Calculated properties

compound & symmetry & method & p type limit above valence band [eV] & n type limit below conduction band [eV] \\
\hline
monoclinic Ca$_3$Si$_8$P$_{14}$ & P2$_1$/c & r²SCAN with HSE06 band edges & 0.23 & 0.04 \\